polar orthorhombic (Pca21) Hf0.5Zr0.5O2 with Mg on 6.25% of the cation sites and Ta on 12.5% of the cation sites (stress-free, one quasi-random Hf13Zr13Ta4Mg2O64 cell, uniform polarization reversal through the tetragonal structure) was studied in DFT (PBEsol) (remark: not checked against measurements; the tetragonal structure is distorted), where its energy barrier to polarisation reversal, ΔE_b equals 53.9 meV per formula unit, its energy difference between the reversed and initial states at fixed dopant positions equals -7.6 meV per formula unit and its c-axis spontaneous polarization, half the polarization change on switching equals 53.0 μC cm⁻².
Cu on Zn's site next to Sn on Zn's site in wurtzite ZnO (P63mc) (charge +2, spin 1/2, about C1 symmetry, nucleus: Zn with 4 O at 1.93 to 2.06 Å, 3.32 Å from the atom with the most spin) was studied in r²SCAN on HSE06 geometries (remark: the isotropic part lacks core polarization), where its ⁶⁷Zn isotropic hyperfine interaction A_iso equals -3.56 MHz and its Zn-67 anisotropic HFCC A_dip (A∥ = A_iso + 2A_dip) equals 0.55 MHz.
The adsorbed product of the step O-SbCl2* + H2S → O-SbCl(SH)* + HCl (earlier: SbCl3 binds at O-H and loses Cl as HCl) on OH-terminated α-cristobalite SiO2(101) bearing 4.9 single Si–OH groups per square nanometer (surface coverage 0.61 nm⁻²) was studied in r²SCAN on r²SCAN+rVV10 geometries (remark: the product may have lower forms), where its adsorbate-induced vacuum level shift relative to the adsorbate-free surface equals 0.05 eV.
a shorted MIM capacitor with a wurtzite Al0.67Sc0.33N(0001) dielectric and Mo(110) electrodes (8 cation planes thick, ordered alloy with zigzag chains of the rarer cation, bcc Mo strained to fit the film, abrupt single-domain model, with Ta in place of the metal of the electrode's first plane at its top interface) was studied in TASK on r²SCAN+rVV10 geometries (remark: not checked against measurements; such voltages were far off in lab checks, mostly with the wrong sign), where its built-in bias V_bi (TE minus BE electron barrier, D = 0) equals -0.16 V.
Within DFT (r2SCAN), an O atom (bonded to 4 Zn; 3.95 Å from the defect) at interstitial H (charge +1; as a hydroxyl; nearest metals Zn at 2.4 Å, Zn at 2.4 Å, Zn at 2.6 Å, Zn at 2.6 Å and In at 2.7 Å) in amorphous indium-zinc oxide (1:5 In:Zn) (remark: not checked against measurements; a learned potential made the glass; without the cell's charged background, about 0.2 eV higher per unit of positive charge; with the core hole its sign may differ) is found to have an O 1s BE shift (initial state only) vs. mean O BE of the defect-free film of -0.16 eV and an initial-state contribution to the O 1s binding energy shift, referenced to the same atom with no defect present of 0.06 eV.
Si(111), with one F on each top Si atom was studied in HSE06+D3(BJ)//r²SCAN+rVV10 (remark: an idealized termination; a thin slab's edges, which may be those of its other face), where its valence band maximum relative to the vacuum level equals -7.07 eV and its conduction band minimum relative to the vacuum level equals -5.48 eV.
the reaction MoH2(cyclo[CCHCHCHCH])(Cp)* → MoH2(Cp)* + cyclo[CCHCHCHCH]* on Si-terminated hexagonal MoSi2(10-11) was studied in rev-vdW-DF2, where its Mo–C distance in the transition state, breaking bond equals 2.92 angstrom, its ν‡ (magnitude of the imaginary frequency, fixed slab) equals 173 cm⁻¹, its Bader charge on the adsorbate in the transition state (net) equals -1.16 e and its change in forward activation energy on including zero-point energy equals -0.02 eV.
the Hf–N hydrolysis step in wet etching of surface-oxidized hafnium nitride by aqueous acid (H3O⁺ on the Hf(OH)3-NH2 cluster) (extra explicit H2O: 3, etchant: 1 mol/L, reaction type: hydrolysis) was studied in LC-ωPBE-D3(BJ)/SMD//B3LYP-D4 (remark: this method missed its lab check; the metal has fewer neighbors than in many solids, so may react far more easily than its film; the metal may hold too few waters; ωB97M-V's barriers on metals are below measured ones), where its activation free energy at 25 °C (largest rise from the reactants or any earlier minimum) equals 49.3 kJ/mol and its common logarithm of the transition-state theory (TST) rate per bond per second in 1 molar etchant at 25 °C equals 4.2.
the reaction SiF3(Si(GeH3)2(SiH3)) + H2O2 → SiF3(OSi(GeH3)2(SiH3)) + H2O in water (1 mol dm⁻³ in pure water, undissociated forms, no explicit solvent) was studied in LC-ωPBE-D3(BJ)/SMD//B3LYP-D4 (remark: checked against only a few measurements), where its G(products) − G(reactants) at 25 °C equals -489.9 kJ/mol.
ferromagnetic Ni(111) with one Ni atom at a depth of 4.0 Å replaced by Ag was studied in RPBE on rescaled rev-vdW-DF2 geometries (remark: the same calculation in rev-vdW-DF2 missed its lab check on pure metals), where its Ag-for-Ni substitutional energy E_subst (reference states: pure solid Ag, pure ferromagnetic solid Ni) equals 1.17 eV.
Within TASK, an As dangling bond (backed by one As, one Ga and one In) with added SH near the interface of Al2O3 on As-terminated In0.5Ga0.5As(001) (bottom As-terminated (001) In0.5Ga0.5As/Al2O3 interface #2, site 1.3 Å into In0.5Ga0.5As) (remark: one site in one model; a metastable level in HSE06; a lower structure may be missing; the passivant doesn't stay bonded at the defect; the defect moves or rebonds away from this site; its depth differs with its charge; the same calculation in HSE06 missed its lab check) is found to have an ε(-1/-2) − E_VBM, In0.5Ga0.5As of 0.38 eV.
Within hybrid DFT (HSE06), Ti on In's site in InAl3As4 (P-43m) (an ordered alloy) (remark: this method missed its lab check on levels) is found to have a ZPL position for hole capture by a center of charge -1 of 1.57 eV, a lattice reorganization energy λ (h⁺ capture, initial q = -1) of 0.14 eV, a ⟨ħω⟩ (h⁺ capture, initial q = -1) of 36 meV, a lower bound on the Huang–Rhys factor S for hole capture in charge state -1 of 3.8, a classical energy barrier for hole capture by multiphonon emission at charge -1 of 3.75 eV and an E_em (radiative h⁺ capture, initial charge -1) of 1.43 eV.
A Co substitutional on Ti (Co_Ti) in tetragonal SrTiO3 (I4/mcm) (charge 0, spin 1/2, about C1 symmetry, nucleus: O with 1 Co at 1.83 Å, 1 Ti at 2.13 Å and 4 Sr at 2.63 to 2.79 Å, 1.83 Å from the atom with the most spin) was studied in PBEsol on HSE06 geometries (remark: some of the distortion may be the host's own), where its isotropic ¹⁷O hyperfine constant A_iso equals -4.38 MHz, its ¹⁷O dipolar hyperfine coupling T (A∥ = a_iso + 2T) equals -17.4 MHz, its quadrupolar coupling constant χ of oxygen-17 equals -6.63 MHz and its Voronoi spin population of the atom equals 0.099 electrons.
gaseous V(NH2)3 (name: triamidovanadium) was studied in binary-encounter-Bethe (BEB) theory on Hartree-Fock orbitals with an ωB97M-V threshold (remark: not checked against measurements), where its total cross section for ionization by electron impact at 8 eV equals 0.0203 Å² and its total cross section for ionization by electron impact at 10 eV equals 0.159 Å².
One impact of a neutral 50 eV Ar atom on fluorinated m-HfO2(-111) (18.3 F nm⁻²) after 4.6 nm⁻² O → 2 F exchanges (incident at 90° to the surface plane, undeflected path 0.85 Å from F and 1.61 Å from Hf, respectively 2.1 and 2.9 Å beneath the highest host atom, depth positive below that atom, target temperature 0 K) was studied in r²SCAN molecular dynamics (remark: one trajectory, not a mean), where its distance from the projectile to the nearest atom at 0.8 fs equals 3.56 angstrom, its distance from the projectile to the nearest atom at 5 fs equals 3.39 angstrom, its distance from the projectile to the nearest atom at 9.2 fs equals 3.05 angstrom, its distance from the projectile to the nearest atom at 13.4 fs equals 2.63 angstrom, its distance from the projectile to the nearest atom at 17.6 fs equals 2.22 angstrom and its distance from the projectile to the nearest atom at 21.9 fs equals 1.69 angstrom.
Within PBEsol on HSE06 geometries, B on Al's site next to Ga on Al's site in wurtzite AlN (P63mc) (charge +1, spin 1/2, about C1 symmetry, nucleus: Al with 4 N at 1.86 to 1.88 Å, 1.88 Å from the atom with the most spin, the higher in isotropic coupling's size of 2 such) (remark: the sign means little, as η is near 1) is found to have a ²⁷Al C_Q of -3.30 MHz.